{"formula": "clean (100)-oriented TiN surface", "case": "tricarbonyl(trimethylenemethane)ruthenium adsorbed on a full inhibitor layer of 1,3-dimethylimidazol-2-ylidene (bound by IMe → C5H7N2* + ½ H2; 3.4 per nm²), surface cell area 1.78 nm²", "xc": "optB88-vdW//r2SCAN+rVV10", "remark": "not checked against measurements; its electronic state is in doubt", "molecular adsorption energy (negative if bound) [eV]": -0.88}
{"formula": "amorphous SiO2 surface with an OH density of 4.1 nm⁻²", "case": "HfCl4 adsorbed on a full inhibitor layer of (dimethylamino)dimethyl(3,3,3-trifluoropropyl)silane (bound by SiMe2(C2H4CF3)(NMe2) + H* → SiC5H10F3* + C2H7N; 2.1 per nm²), less one molecule per cell,, surface cell area 1.45 nm²", "xc": "HSE06-D3(BJ)//r2SCAN+rVV10", "remark": "not checked against measurements; one patch of a glass that a learned potential made; the slab has a lower form", "molecular adsorption energy (negative if bound) [eV]": -0.99}